Simulation summary

formula & symmetry & system & functional & remark & result \\
\hline
ScGaAlN3 & I4mm & +1.5% biaxial strain in the (110) plane & PBEsol & without LO-TO splitting & highest-frequency Γ mode without LO–TO splitting 685 1/cm \\
Mg$_{3}$Hg$_{2}$ZnS$_{6}$ & P3m1, #156 & - & LDA & - & orientationally averaged effective hole mass (harmonic average) 0.328 m_e \\
ordered Sc$_{0.4}$In$_{0.2}$Al$_{0.4}$N & C2/m, #12 & +1% biaxial strain parallel to (001) & r2SCAN+D3(BJ)-ATM & - & calculated E$_{g}$ 2.17 eV \\
CsVS2 & C2/c & -2% uniaxial strain along [010] & PBEsol & - & first-shell S bond distance (max.) 2.223 Å; average transverse strain 0.509 % \\